Simulation summary

rev-vdW-DF2 predicts that the band of the O-H stretch of weakly hydrogen-bonded OH bonded to Si (the higher in wavenumber of 2 such; one mode per cell) at the reacting site before the step In-O-H* + HfCl4 → In-O-HfCl3* + HCl (earlier: InMe3 binds at O-H and loses Me as CH4, then H2O replaces the grafted group's Me with OH, releasing CH4 (twice)) on alpha-cristobalite SiO2 (101) surface carrying 4.9 × 10¹⁴ single silanols/cm² (1.6 nm² cell) (remark: not checked against measurements) has an out-of-plane IR intensity per cell of 2.3 km/mol.
DFT (PBEsol) predicts that the band of the bend of NH bonded to two Si (the higher in wavenumber of 2 such; one mode per cell) at the reacting site before the step O-H* + Hf(NMe2)4 → O-Hf(NMe2)3* + HNMe2 on β-Si3N4(0001) functionalized with OH at 6.0/nm² and NH at 6.0/nm² (1.5 nm² cell) (remark: not checked against measurements; rough, from few k-points) has a sum of the two in-plane components of the infrared intensity per cell of 170 km/mol.
DFT (PBEsol) gives the band of the rock of SiH3 bonded to Ge (mixed with the rock of SiH3 bonded to Si; 2 modes per cell) at the reacting site after the step Si2H6(g) → SiH3* + SiH3* (at two bonded surface atoms (bare Si and bare Ge)) on otherwise hydrogen-terminated Si(110) surface (1.3 nm² cell) (remark: not checked against measurements; the product may have lower forms; rough, from few k-points) a sum of the two in-plane components of the infrared intensity per cell of 0.5 km/mol.
rev-vdW-DF2 gives the band of the symmetric C-H stretch of CH3 bonded to C (2 modes per cell) at the reacting site after the step O-AlMe(OiPr)* + H2O → O-Al(OH)(OiPr)* + CH4 (earlier: AlMe2(OiPr) monomer binds at O-H and loses Me as CH4) on amorphous InGaZnO4 with 6.9 OH per nm² (1.2 nm² cell) (remark: not checked against measurements; one small patch, and a learned potential made the glass; the product may have lower forms) an out-of-plane IR intensity per cell of 5.4 km/mol.